crystal, symmetry, case, theory, result, lab value
TiV8W3, P3m1, (10-10) slab, r²SCAN, surface energy 3.0 J/m², -
Li2HfMoO6, R3, -, r²SCAN, magnetic moment 0.0 μB per atom, -
sulvanite-type Cu3Te4V, P-43m, -, r²SCAN, formation energy -0.3 eV per atom, -
Cu5Ge, R32, -, GGA-PBEsol, density 9.10 g/cm³; energy above competing phases -4 meV/atom; states at Fermi level 0.30 per eV per atom, -
Ba16Se32SnTi7, Cm, no spin, HSEsol, volume 31 Å³ per atom, -
SrFeTeO6, C2, -, r²SCAN, magnetic moment 0.0 μB per atom, -
AuI3Rb4, Cmmm, -, r2SCANh, magnetic moment 0.0 μB per atom, -
CdIn2Rh4Ti, I4/mmm, -, "r2SCAN, from the Fermi surface", mean plasma frequency 3.33 eV, -
Al8MgPt6, R-3, (10-10) slab, r²SCAN, surface energy 1.5 J/m², -
C2NaNi, Amm2, -, r²SCAN, density 3.47 g/cm³; energy above competing phases 315 meV/atom; cohesive energy 4.93 eV/atom; states at Fermi level 0.48 per eV per atom, -
RhZn, Pm-3m, interstitial B, r²SCAN, binding energy of one added B atom -0.17 eV; volume that one added B atom takes up 10.7 Å³; change of the cell's net moment with one B atom added 0.00 μB, -
mullite-type Bi2Ga4O9, -, -, r²SCAN, formation energy -1.8 eV per atom, -
MgO5V2, Cmcm, -, r2SCAN+rVV10, formation energy -2.8 eV per atom, -
Cd3Se2Te, Fdd2, -, r²SCAN, electronic permittivity by r2SCAN 6.93, -
O14Tl3V5, P31m, -, r²SCAN, formation energy -2.3 eV per atom, -
SeSi, Pmna, "neutral Se vacancy defect (Vac_Se), Se-rich", r²SCAN, formation energy 2.1 eV, -
N2ScZr, P4/mmm, (110) slab, the study of adsorption in HSE06 (starting from r2SCAN's structures), adsorption energy of H by HSE06 0.01 eV; adsorption energy of Cl by HSE06 -2.06 eV; adsorption energy of H less that of Cl by HSE06 2.07 eV, -
BaCu2GeS4, P3_121, -, r²SCAN, density 4.46 g/cm³; energy above competing phases -3 meV/atom; cohesive energy 4.15 eV/atom, "BaCu2GeS4 (trigonal): density = 4.432 g/cm³ (single crystal, calculated from X-ray cell)"
K2NaGaP2, Ibam, -, r²SCAN, shear modulus 17 GPa; Young's modulus 43 GPa, -
CHf4N, Imma, -, r²SCAN, shear modulus 48 GPa; Young's modulus 131 GPa, -
La4ReSi5O18, P1, -, r²SCAN, density 4.65 g/cm³; energy above competing phases 141 meV/atom; cohesive energy 6.59 eV/atom, -
STaTe, P2_1/m, -, r2SCAN+rVV10, exfoliation energy without the dispersion term 4.9 meV/Å², -
BaGa2Sb2, Pnma, H interstitial (H_i), "r2SCAN+rVV10, against HSE06's band edges", formation energy of interstitial H⁺ at the valence-band top 1.06 eV, -
AsB16Pt15, Cm, -, r²SCAN, magnetic moment 0.0 μB per atom, -